DFT results

When Li3Ti3Ir3SnSi2 (space group Imm2) (+2.25% biaxial strain in the (100) plane, other dimensions held) is calculated with HSE (remark: without LO-TO splitting), the maximum zone-center phonon frequency (no LO-TO splitting) is 477 1/cm. When CuAlBi (space group P63mc) is calculated with r²SCAN (remark: without LO-TO splitting), the maximum zone-center phonon frequency (no LO-TO splitting) is 250 1/cm. We ran r²SCAN on GaNi$_2$La (space group R$\bar{3}$m) (remark: without LO-TO splitting) and found that its maximum zone-center phonon frequency (no LO-TO splitting) is 245 1/cm. We ran PET-MAD-S 1.6 (machine-learned potential) on A15 V3Sn (space group Pm-3n) (-1.5% uniaxial strain along [110], other dimensions held) (remark: without LO-TO splitting) and found that its maximum zone-center phonon frequency (no LO-TO splitting) is 273 1/cm.